First-principles data

r2SCAN+rVV10 predicts that a Mn₂Ga₂S₅(0001) slab (P3̄m1) (top layer S, then Ga) has a m_loc of the uppermost Mn sites of 4.26 μ_B. r2SCAN gives a ScInO₃(101̄4) slab (R3̄) (top layer O, then 2 O, from the bulk band edges) a VBM depth below vacuum of 7.5 eV.